With B3LYP-D4/C-PCM with no outer waters, we obtain for aqueous [RuO3(OH)2]²⁻ (trigonal bipyramidal, triplet) a ruthenium–oxo bond distance of 1.753 Å and a Ru–O(hydroxo) bond length of 2.051 Å.